compound; space group; system; functional; remark; surface energy per unit area [J/m2]
MnFe2B4; Immm; (110) surface; PBEsol; -; 2.39
La3Ni2B2N3(001); #139; nonmagnetic calculation; r2SCAN; -; 0.94
Sn5S6(10-1); #2; -; r2SCAN; -; 0.17
orthorhombic perovskite TbRhO3(301); -; -; r2SCAN+U; may be polar; 1.95
GeI3(10-17); #148; -; r2SCAN+rVV10; -; 0.12
Ca2Cu6As5(107); #139; -; r2SCAN; -; 0.41
AlPSe2S2(10-1); #5; -; r2SCAN; -; 0.04
CaNiC2; Amm2; (111) surface, no spin; r2SCAN; -; 1.31